Task: estimate the HSE06 hybrid DFT result for rhombohedral BeO3Pt (R-3c, No. 167).
Answer: mean atomic volume 9 A^3/atom

Q: What does Boltzmann equation in PET-MAD, on a structure that the potential relaxed and DFT didn't give for orthorhombic O4SnZr (Pmn21, No. 31) (temperature: 300, grain: 20)?
A: The average phonon thermal conductivity at 300 K from Boltzmann transport with an ML potential is 20.66 W/m·K, the phonon thermal conductivity in the direction of highest conductivity at 300 K from Boltzmann transport calculations with an ML potential is 28.53 W/m·K, the lattice thermal conductivity along the least conductive direction at 300 K (BTE, machine-learned potential) is 16.01 W/m·K, the κL,max/κL,min at 300 K (MLIP, BTE) is 1.78, the Tr(κL)/3 of the isotope-pure crystal at 300 K from the phonon Boltzmann equation with an ML interatomic potential is 21.20 W/m·K and the MLIP-predicted mean relative line width of the phonon modes at 300 K from the Peierls-Boltzmann equation is 1.33 %.

Task: estimate the r2SCAN+rVV10 result for hexagonal IK2NaTe2 (P63/mmc, No. 194).
Answer: G-modulus 7 GPa and modulus of elasticity in tension 17 GPa

Task: estimate the r2SCAN meta-GGA result for the (100) surface of Ti2MoSi (Ama2).
Answer: surface energy per unit area 2.2 J m-2

Task: estimate the r2SCAN meta-GGA result for the (10-13) hexagonal BBeSc2Se surface (P-6m2, No. 187).
Answer: surface energy per unit area 1.4 J m-2

Q: What does r2SCAN meta-GGA give for hexagonal C2OSiTi4 (P63/mmc, No. 194)?
A: The minimum over directions of the r2SCAN phonon-limited resistivity ρ at 300 K is 57.31 μΩ·cm, the r2SCAN electrical resistivity anisotropy ratio (max/min) is 1.16, the phonon-limited electrical resistivity at 77 K from the Ziman formula is 4.49 μΩ·cm, the phonon-limited temperature coefficient of resistivity α (r2SCAN, 300 K) is 0.454 % per K, the Drude relaxation time at 300 K (r2SCAN) is 15.4 fs and the plasma energy ħω_p (r2SCAN) is 2.24 eV.

Task: estimate the r2SCAN meta-GGA result for cubic C3Ca2Th2 (I213, No. 199).
Answer: calculated smallest valence-to-conduction band separation at the same k-point 1.16 eV

Task: estimate the G0W0@r2SCAN result for monoclinic AsCd2Ge2P3 (C2, No. 5) (start: r²SCAN, carriers: holes).
Answer: hole mass mh at the G_0W_0 level (min. over directions) 0.18 m_0, G₀W₀ quasiparticle hole mass in the direction of largest mass 0.50 m_0, assured hole DOS mass mdh from single-shot GW 0.31 m_0, Nv*K* (holes, G_0W_0) 1.0 and assured hole Fermi-surface complexity factor Nv*K* at the G₀W₀ level 1.0

Q: What does r2SCAN+rVV10 give for YTe3 (P21/m) (wavelength: 795, thickness: 10)?
A: The minimum plasma energy over polarizations is 1.02 eV, the middle principal plasma frequency normalised by the highest is 0.42, the optical reflectance for 795 nm light is 38 %, the LSPR quality factor −ε′/ε″ (λ = 795 nm) is 0.00, the lightness index L* is 60 and the red–green coordinate a* is -1.

Task: estimate the r2SCAN meta-GGA result for tetragonal MgRu2Zn (I4/mmm, No. 139).
Answer: largest atom-resolved magnetic moment 1.46 μ_B, saturation magnetization 0.58 T, absolute DOS spin polarization at EF 29 % and energy advantage of parallel spin alignment over the best alternative arrangement 25 meV per magnetic atom

Task: estimate the DD-RSH-CAM result for orthorhombic Be7N6Si (Pmm2, No. 25).
Answer: calculated bandgap energy 5.0 eV

Q: What does r2SCAN meta-GGA give for hexagonal Laves phase Be2V (remark: the magnetic order is undecided)?
A: The largest atom-resolved magnetic moment is 0.71 μ_B, the saturation magnetization is 0.00 T, the absolute DOS spin polarization at EF is 0.00 % and the energy advantage of parallel spin alignment over the best alternative arrangement is 0.0 meV per magnetic atom.

Task: estimate the HSE06 hybrid DFT result for orthorhombic Bi4O9Sb2 (Aem2, No. 39).
Answer: calculated bandgap energy 2.4 eV

Q: What does r2SCAN+rVV10 give for monoclinic HgPbS (P21/m, No. 11)?
A: The mean atomic volume is 29 A^3/atom.

Task: estimate the r2SCAN+U result for YbMg8V3O12 (P-3m1).
Answer: net magnetic moment μ 0.0 μB per atom

Q: What does r2SCAN meta-GGA give for the (51-2) monoclinic GeLi3MgP3 surface (Cm, No. 8)?
A: The surface energy per unit area is 0.7 J m-2.